DFT results

bare W(110), surface W atom (bonded to H and 10 W, and to 2 C of the adsorbate; 0.1 Å above the adsorbate-free surface's top heavy atom) beside reacted SiH2(NEt2)2 (split into C8H21N2Si (on W) and H (on W)), coverage 0.67 per nm² by r2SCAN ΔSCF on r2SCAN+rVV10 geometries (remark: its lab check passed, but had no case like this; other products may be lower) → binding energy of the W 4f7/2 photoemission line (zero at the Fermi level, calibrated using one measured line) 31.45 eV, XPS chemical shift of W 4f7/2 from the substrate component 0.06 eV, initial-state W 4f7/2 chemical shift referenced to the substrate signal 0.24 eV, W 4f7/2 final-state shift vs. the substrate line -0.18 eV